Computed values

MnC4N6 (manganese dicyanamide) in P4_2/mnm was studied in DFT-r2SCAN, where its n(Mn 3d) per atom summed over filled states equals 5.2, its occupied Mn 3d band centre relative to the VBM equals -1.90 eV, its n(C 2p) per atom summed over filled states equals 1.8, its occupied C 2p band centre relative to the VBM equals -5.19 eV, its n(N 2p) per atom summed over filled states equals 3.5 and its occupied N 2p band centre relative to the VBM equals -4.55 eV.

Within DFT-r2SCAN, Y8IrZn2 in C2/m is found to have an Y–Zn nearest-neighbor distance of 2.82 Å and an Y–Ir nearest-neighbor distance of 2.88 Å.

CsIn2NpCl6 in R3 was studied in r2SCAN+rVV10, where its Np atomic magnetic moment μ(Np) equals 3.67 μ_B.

K3Cu(CN)4 (potassium tetracyanocuprate(I)) in R3c was studied in DFT-HSE06, where its computed E_gap equals 5.6 eV.

Within r2SCAN with spin–orbit coupling, V4Mn3Co in Pmmm is found to have a spin magnetization μ₀M of 0.18 T.

PdSe2S2 in P-1 was studied in DFT-r2SCAN, where its n(Pd 4d) per atom summed over filled states equals 8.9, its DOS-weighted average of E − E_F over occupied Pd 4d states equals -3.74 eV, its n(Se 4p) per atom summed over filled states equals 4.1, its DOS-weighted average of E − E_F over occupied Se 4p states equals -3.80 eV, its n(S 3p) per atom summed over filled states equals 4.2 and its DOS-weighted average of E − E_F over occupied S 3p states equals -4.20 eV.

Within r2SCAN+rVV10, Rb2NaUS4 in P2/m is found to have a distance to the convex hull of 16 meV/atom, a cohesive energy (E_coh) of 4.22 eV per atom, a theoretical density of 4.25 g/cm3 and a formation energy with SOC of -1.591 eV per atom.

Within DFT-r2SCAN, Lu2Nb2O7 in Fd-3m is found to have a Nb–O nearest-neighbor distance of 2.05 Å and a Lu–O nearest-neighbor distance of 2.21 Å.